First-principles data

Formula  Space group  Case  Functional  Remark  Result
In2GaP2As  P3m1  Te_P (next to 3 Ga and 1 In), 12.5% Te-doped  DFT (PBEsol)  -  computed gap between filled and empty levels 0.000 eV
W2Mo2Se5Te3  P3m1  neutral Mo_W (next to 6 Se), 36-site supercell  rev-vdW-DF2  -  computed gap between filled and empty levels 0.077 eV
Ge3Si5  Cm  Ga_Si (site 3 of 5), site fraction 1/20  GFN1-xTB (tight binding)  -  computed gap between filled and empty levels 0.000 eV
trigonal tellurium  P3_221  Sb_Te, 11.1% Sb-doped  DFT (LDA)  -  computed gap between filled and empty levels 0.000 eV
AsPS3  P2_1/c  neutral V_P, 40-site supercell  B3LYP  -  computed gap between filled and empty levels 1.483 eV; net spin moment of the cell 1 μB; largest spin moment on one atom 0.383 μB
In2SbAs  P-4m2  -  PW91  -  computed gap between filled and empty levels 0.000 eV
zincblende zirconium carbide  F-43m  neutral V_Zr, 32-site supercell  DFT (PBE)  doubtful: the moment doesn't fit the electron count, so bands are partly filled on this k-mesh  computed gap between filled and empty levels 0.000 eV
In3GaTeSe3  P3m1  -  optB88-vdW  -  computed gap between filled and empty levels 0.059 eV